DFT results

At the r²SCAN level, TiNd2S5 (#55) shows a density of 4.86 g/cm³ and an energy above competing phases of 42 meV/atom. At the r²SCAN level, IrSrK2 (#164) (remark: the magnetic order is undecided) shows a largest atomic moment of 0.59 μB, a magnetisation of 0.00 T, a size of the spin polarisation at Fermi level of 0.0 % and a lead of parallel spins over the best other order of -2 meV per magnetic atom.